{"compound": "SrMgRuGa2", "space_group": "P4/mmm", "method": "DFT-r2SCAN", "nearest neighbours (Ru–Ga) [Å]": 2.41, "nearest neighbours (Mg–Ru) [Å]": 2.47, "nearest neighbours (Sr–Mg) [Å]": 3.40}